Formula, Symmetry, Functional, Remark, Formation energy referenced to the P4/mmm phases of CsK3 and CsNa3 [meV per atom]
ordered Cs0.25K0.25Na0.5, "P4/mmm, tetragonal", WC, doubtful: it includes the strain energy of another functional's geometry, -1.745